Within PBEsol (partly with r2SCAN force constants) + T-matrix, an Er-for-C substitution in 4H-silicon carbide [P6₃mc, #186] (polytype 4H, site C(k), defect charge +2, unpaired electrons: 1, Er off-site after relaxation) (remark: not checked against measurements; the defect's scattering is probably a little low; a charged defect's resonance can depend on the cell's size; leaves out scattering by the defect's spin or reorientation; from a small supercell, whose images affect the defect strongly) is found to have a lowest resonant phonon-scattering frequency (sharp or broad, from the scattering phase shifts) of 1.9 THz.